DFT results

r2SCAN+rVV10 run on Ag2ZnSnTe2S2(0 0 1) surface [Fmm2, orthorhombic], terminated by a half layer of Ag over 2 Te finished: E_vac − E_F = 3.9 eV
r2SCAN+rVV10 with HSE06 band edges run on Ba3InSe4Br [I4/mcm], Mg on In's site, in the growth that favours it most finished: charge-state +1 formation energy (E_F at the VB maximum) = 0.16 eV, charge-state 0 formation energy (E_F at the VB maximum) = 0.73 eV, charge-state -1 formation energy (E_F at the VB maximum) = 1.40 eV
r2SCAN with HSE06 band edges run on hafnon (hafnium silicate), zinc interstitial (remark: further charges may be stable) finished: charge-state transition level (2+/0) referenced to the VBM = 5.29 eV, charge-state transition level (2+/0) under the CBM = 1.95 eV
r2SCAN+rVV10 with HSE06 band edges run on Ca2MgAs2 [Cmc21], Li on Mg's site, in the growth that favours it most finished: E_form (E_F at midgap) = 0.17 eV
DFT (r2SCAN) run on LaC6N9 [Cmcm], neutral C vacancy, site 16h at 0.14 0.36 0.55, C-rich finished: defect formation energy = 0.3 eV
DFT (r2SCAN) run on Ba3V0.5Nb1.5O8 [R-3m, rhombohedral], random solid solution finished: ΔE_f = -3.2 eV atom⁻¹
r2SCAN+rVV10 with HSE06 band edges run on Hg2GeO4 [Fddd, orthorhombic], oxygen self-interstitial (remark: further charges may be stable) finished: unpaired-spin count for q = +2 = 0.00, unpaired-spin count for q = +1 = 1, unpaired-spin count for q = 0 = 0.00, unpaired-spin count for q = -2 = 0.00
DFT (r2SCAN) run on CeHf7O16(1 0 0) surface [P-1, triclinic], terminated by O over O and 2 O finished: energy of the lowest unoccupied surface state below the CBM = 0.35 eV, scalar surface stress ½ Tr f (positive if tensile) = 0.2 N/m
r2SCAN with HSE06 band edges run on KBH4 [P42/nmc], Ca on K's site, in equilibrium with the phases into which the crystal would decompose (remark: further charges may be stable) finished: E_form (E_F at midgap) = 0.29 eV
DFT (r2SCAN) run on GdPtP(0001) surface [P-6m2, hexagonal], terminated by a half layer of Gd over PtP finished: E_vac − E_F = 2.7 eV
r2SCAN+rVV10 run on KSmS2(10-11) surface [R-3m, rhombohedral], terminated by a half layer of K over S finished: surface formation energy = 0.8 J m-2
r2SCAN with HSE06 band edges run on trirutile lithium hexafluorogermanate, substitutional thulium impurity at the lithium site finished: luminescence band width at 300 K for capture of a hole by the defect with charge 0 = 0.91 eV
hybrid DFT (HSE06) run on Sr5CaAl2O8F2 [Fmm2, orthorhombic], substitutional magnesium impurity at the aluminum site (remark: further charges may be stable) finished: acceptor ionization energy (0/1-) = 0.87 eV, charge-state transition level (0/1-) under the CBM = 5.12 eV
DD-RSH-CAM run on rhombohedral barium titanate, nickel interstitial (remark: further charges may be stable) finished: charge-state transition level (4+/3+) referenced to the VBM = 0.48 eV, charge-state transition level (4+/3+) under the CBM = 4.74 eV, charge-state transition level (3+/2+) referenced to the VBM = 1.30 eV, charge-state transition level (3+/2+) under the CBM = 3.93 eV, charge-state transition level (2+/1+) referenced to the VBM = 3.44 eV, charge-state transition level (2+/1+) under the CBM = 1.78 eV
DFT (r2SCAN) run on LaPd4Sb(0 1 0) surface [Cmmm, orthorhombic], terminated by a half layer of LaSb over Pd finished: surface formation energy = 1.1 J m-2
hybrid DFT (HSE06) run on Cs2PuAs2O6 [C2/m, monoclinic] finished: theoretical monolayer band gap = 2.77 eV